- ScGaO3 (space group R32), +2% biaxial strain in the (0001) plane: PBE strain component in the direction normal to (0001) -1.674 %